compound; symmetry; system; theory; remark; result
HgN6; P2_1/c; +0.75% isotropic strain within the (100) plane; HSE06+D3(BJ); -; calculated bandgap 3.63 eV
ordered Sn0.0625Ge0.75Si0.1875; Pm; -; vdW-DF-cx; doubtful: it includes the strain energy of another functional's geometry; E_f 0.04 eV atom⁻¹
Co5MoCr2; Cmmm; -; WC; -; density of states within about 0.2 eV of the Fermi energy 1.215 states/eV per atom
V2Fe; P-3m1; -; PET-OMat-S (machine-learned potential); -; minimum optical phonon frequency ω_min at the Γ point (imaginary modes negative) 228.3 cm-1
PtCo3Al4; P4/mmm; -; DFT (r2SCAN); -; "589 nm reflectivity 46.07 %; real refractive index (589 nm) 2.527; extinction coefficient k at 589 nm 2.511; real refractive index (193 nm) 2.375; extinction coefficient k at 193 nm 2.151"
C16H6N4O4; P21; -; PET-OMAD-S+D3(BJ) (machine-learned potential); -; minimum optical phonon frequency ω_min at the Γ point (imaginary modes negative) 23.69 cm-1
SrHOI; C2/m; keeping the SrHOBr lattice; SevenNet-l3i5 (machine-learned potential); -; "polycrystalline shear modulus in the Voigt-Reuss-Hill approximation 5.20 GPa; aggregate Young's modulus Y (VRH) 14.92 GPa; Hill-averaged Poisson ratio 0.435; vL (polycrystal) 3.179 km s⁻¹; polycrystalline transverse sound velocity 1.080 km s⁻¹; ΘD (elastic) 131.4 K"
Ga5NiTaTi; P4/mmm; -; DFT (PBEsol); -; "elastic modulus C13 78.73 GPa; elastic modulus C33 224.6 GPa; elastic modulus C44 58.84 GPa; maximum atom-resolved spin moment 0.382 μ_B; Hill-averaged Poisson ratio 0.288; vL (polycrystal) 5.039 km s⁻¹"